We ran r2SCAN ΔSCF on r2SCAN+rVV10 geometries on a surface Al atom (bonded to F and 3 O; 1.6 Å below the adsorbate-free surface's top heavy atom) beside intact adsorbed AlMe2(OiPr) on amorphous Al2O3 surface at a coverage of 7.2 F atoms per nm² (adsorbed at a surface density of 0.90 × 10¹⁴ per cm²) (remark: its lab check passed, but had no case like this; one small patch, and a learned potential made the glass; the surface is metastable, as it has a lower form; its calibration, in a metal, may not carry over; a bond of the surface opens) and found that its Al 2p3/2 binding energy (referenced to the vacuum level of the adsorbate-free surface, calibrated to one measured line) is 81.07 eV.